DFT (r2SCAN) run on 4H-SiC (P6_3mc), Ti_Si–N_i complex, 4H polytype, charge -1, Cs symmetry, atom: the defect's N, with 1 C, 1 Si and 1 Ti as neighbours finished: largest wavenumber from the one-atom partial Hessian (rest of the lattice frozen) = 1206 cm⁻¹, ν̃_E (intermediate-stiffness axis, all other atoms fixed) = 751 cm⁻¹, single-atom vibrational frequency in the softest direction with all other atoms frozen = 301 cm⁻¹
DFT (r2SCAN) run on alpha-quartz SiO2, B_Si–C_O complex, charge 0, C1 symmetry, atom: the defect's C, with 1 O, 1 B and 1 Si as neighbours finished: largest wavenumber from the one-atom partial Hessian (rest of the lattice frozen) = 970 cm⁻¹, ν̃_E (intermediate-stiffness axis, all other atoms fixed) = 912 cm⁻¹, single-atom vibrational frequency in the softest direction with all other atoms frozen = 431 cm⁻¹